First-principles data

1. hexagonal MoN in P63/mmc, -3% biaxial strain parallel to (0001): PET-OMat-S (machine-learned potential) E_strain 40.53 meV/atom, mean in-plane stress σ∥ (positive = tensile) -22.43 GPa
2. tetragonal GeScSbTe4 in I-4m2, +0.75% strain applied along the [001] axis: MACE-MPA-0 (machine-learned potential) E_strain 0.397 meV/atom, σ (uniaxial, tension positive) 0.541 GPa
3. monoclinic GeSi2O6 in C2, +1% biaxial strain parallel to (001): GGA-PBEsol E_strain 0.397 meV/atom, mean in-plane stress σ∥ (positive = tensile) 0.733 GPa
4. SnGe2SeTe2 in P3m1, -1.5% biaxial strain in the (0001) plane: PET-OMAD-S (machine-learned potential) E_strain 2.631 meV/atom, mean in-plane stress σ∥ (positive = tensile) -0.980 GPa
5. CdSn4S5 in I4/mmm, +1.5% biaxial strain in the (001) plane, other dimensions held: vdW-DF-C09 E_strain 4.809 meV/atom, mean in-plane stress σ∥ (positive = tensile) 2.089 GPa
6. rhombohedral ordered Cd0.5Zn0.5O in R3m, +3% biaxial strain parallel to (10-10): GGA-PBE E_strain 11.36 meV/atom, mean in-plane stress σ∥ (positive = tensile) 4.191 GPa
7. Fe6Co6PtNi in P4mm, +3% uniaxial strain along [100]: MACE-MPA-0 (machine-learned potential) E_strain 3.748 meV/atom, σ (uniaxial, tension positive) 3.132 GPa
8. InGa2AlO6 in R3, +1% uniaxial strain along [1-100]: SevenNet-0 (machine-learned potential) E_strain 0.699 meV/atom, σ (uniaxial, tension positive) 2.121 GPa
9. rhombohedral CdCl2 in R-3m, (0001) biaxial strain, ε∥ = +1.5%, ε⊥ = 0: r2SCAN+D3(BJ) E_strain 1.866 meV/atom, mean in-plane stress σ∥ (positive = tensile) 1.177 GPa
10. CuPt-ordered In2PAs in R3m, -1% uniaxial strain along [0001]: GGA-PBEsol E_strain 0.790 meV/atom, σ (uniaxial, tension positive) -0.947 GPa
11. WSSe, sheet, +1.5% uniaxial strain along a shortest lattice vector, other dimensions held: GFN1-xTB (tight binding) E_strain 2.320 meV/atom, σ2D (uniaxial, tensile positive) 1.587 N/m
12. monoclinic ordered HfVSi1.5Ge0.5 in Pm, +1.6% biaxial strain parallel to (001): r²SCAN (remark: doubtful) E_strain 6.402 meV/atom
13. rhombohedral NiFe in R-3m, (0001) biaxial strain, ε∥ = +1.6%, ε⊥ = 0: MACE-MPA-0 (machine-learned potential) E_strain 6.762 meV/atom, mean in-plane stress σ∥ (positive = tensile) 5.722 GPa
14. trigonal ordered Mg0.25Zn0.75S0.75Te0.25 in P3m1, -1.5% strain applied along the [11-20] axis: PBE+D3(BJ) E_strain 1.124 meV/atom, σ (uniaxial, tension positive) -1.056 GPa
15. trigonal ordered Ge0.25Si0.75 in P3m1, +1% biaxial strain parallel to (10-10): Tersoff (force field) E_strain 2.377 meV/atom, mean in-plane stress σ∥ (positive = tensile) 1.827 GPa
16. tetragonal ordered CuIn0.5Ga0.5Se2 in I-4, ε = +4.5% along [001], all other strain components zero: vdW-DF E_strain 10.27 meV/atom, σ (uniaxial, tension positive) 2.579 GPa
17. tetragonal Na2HgO2 in I4/mmm, applied [100]–[001] shear of +2.4%: PET-OMat-S (machine-learned potential) E_strain 0.404 meV/atom, shear stress σs 0.337 GPa
18. monoclinic ordered Cd0.75Zn0.25S in Cm, -2.4% strain applied along the [100] axis: Stillinger-Weber (force field) E_strain 4.071 meV/atom, σ (uniaxial, tension positive) -2.289 GPa
19. rhombohedral ordered Si0.75Ge0.25O2 in R-3, -1.5% biaxial strain parallel to (0001): rigid-ion Morse (force field) E_strain 3.723 meV/atom, mean in-plane stress σ∥ (positive = tensile) -4.872 GPa
20. tetragonal CdIn2Se4 in I-42m, -2.4% biaxial strain parallel to (001): MACE-MPA-0 (machine-learned potential) E_strain 4.715 meV/atom, mean in-plane stress σ∥ (positive = tensile) -1.074 GPa
21. monoclinic HfO2, -3% strain applied along the [100] axis: SevenNet-l3i5 (machine-learned potential) E_strain 6.865 meV/atom, σ (uniaxial, tension positive) -6.001 GPa
22. tetragonal Pb2HfNbO6 in P4/mmm, applied [110]–[001] shear of +2.25%: CHGNet 0.3.0 (machine-learned potential) E_strain 0.430 meV/atom, shear stress σs 0.765 GPa
23. orthorhombic ordered RbCl0.6Br0.4 in Immm, +1% biaxial strain parallel to (001): optB88-vdW E_strain 0.749 meV/atom, mean in-plane stress σ∥ (positive = tensile) 0.315 GPa
24. orthorhombic NbPS in Immm, +0.5% strain applied along the [100] axis: MACE-MPA-0 (machine-learned potential) E_strain 0.167 meV/atom, σ (uniaxial, tension positive) 0.666 GPa
25. cubic BaTiO3, applied [110]–[001] shear of +5.4%: PW91 E_strain 14.93 meV/atom, shear stress σs 6.805 GPa
26. orthorhombic ordered In0.75Ga0.25P0.25Sb0.75 in Pmm2, +1.5% biaxial strain parallel to (001): PBEsol+D3 E_strain 2.929 meV/atom, mean in-plane stress σ∥ (positive = tensile) 0.959 GPa
27. orthorhombic ordered Tl3Si0.5Ge0.5F7 in Cmmm, +1.2% biaxial strain parallel to (100): GGA-PBEsol E_strain 0.562 meV/atom, mean in-plane stress σ∥ (positive = tensile) 0.695 GPa
28. orthorhombic NaLaZr2O6 in Imm2, (001) biaxial strain, ε∥ = +3.6%, ε⊥ = 0: SevenNet-0 (machine-learned potential) E_strain 32.01 meV/atom, mean in-plane stress σ∥ (positive = tensile) 9.561 GPa
29. trigonal Ag3In in P-3m1, +2.4% biaxial strain parallel to (0001): PET-OMat-S (machine-learned potential) E_strain 8.627 meV/atom, mean in-plane stress σ∥ (positive = tensile) 2.387 GPa
30. half-Heusler HfNiSi, -1.5% biaxial strain parallel to (001): PW91 E_strain 6.961 meV/atom, mean in-plane stress σ∥ (positive = tensile) -4.715 GPa
31. MoTe2, isolated sheet, uniaxial Δa/a0 = +2.4%, with a the shortest lattice vector: MACE-MPA-0 (machine-learned potential) E_strain 5.314 meV/atom, σ2D (uniaxial, tensile positive) 1.937 N/m
32. stishovite (SiO2), +3% strain applied along the [100] axis: BKS (force field) E_strain 10.72 meV/atom, σ (uniaxial, tension positive) 14.93 GPa